Simulation summary

compound	space group	system	method	remark	theoretical bandgap energy [eV]
BiAgMg	P4/nmm	(001)-oriented surface, 13.7 Å film	DFT-HSE06	-	0.00
Ge2SnTe4	C2/m	(110) surface, 15.5 Å film	DFT-HSE06	-	0.00
Pd$_4$RhY$_5$	P4/mmm	(101)-oriented surface, 10.1 Å film	DFT-HSE06	-	0.00
MgZn2WN4	I-42m	(100) surface, 4.7 Å film	DFT-r2SCAN	-	0.48
PbTe2	Pa-3	-	DFT-HSE06	-	0.74
HfGeSi$_2$O$_8$	Cmm2	-	HISS	-	5.76
Pd$_3$Zr$_3$GeSi$_2$	Imm2	-	DFT-HSE06	-	0.96
Ta7Cr6	-	(10-11) film, about 8 Å thick, with Fe for the outermost Cr	DFT-r2SCAN	doubtful	0.00
SrCaIr4In4	Cmmm	-	DFT-r2SCAN	-	0.00
PtSiS	-	(100)-oriented film, about 9 Å thick, with Te for the outermost S	DFT-r2SCAN	-	0.49
In$_2$Rb$_2$As$_2$O	C2/m	(010)-oriented surface, 4.3 Å film	DFT-HSE06	-	1.31
TaNi4Al5	P4/mmm	(110) surface, 4.0 Å film	r2SCAN+rVV10	-	0.00
InPt$_4$	I4/m	(100)-oriented surface, 9.4 Å film	mBEEF	-	0.00
GaPdMg	P$\bar{6}$2m	(10$\bar{1}$0)-oriented surface, 8.5 Å film	DFT-r2SCAN	-	0.00
ZrPbSe$_3$	Pnma	-	DFT-r2SCAN	-	1.16
AlCoGe	P4/nmm	(100)-oriented surface, 11.7 Å film	DFT (LDA)	-	0.00